Simulation summary

Ti3HfCN3 in R3m, (11-20) surface, 7.7 Å film | DFT-r2SCAN (remark: doubtful: it includes the strain energy of another functional's geometry) | surface energy: 3.05 J/m2
NiMoP2 in P6_3/mmc, No. 194, tungsten dopant on a molybdenum site, 1/8 substitution | DFT (LDA) | density of states within about 0.4 eV of the Fermi level: 0.343 states/eV per atom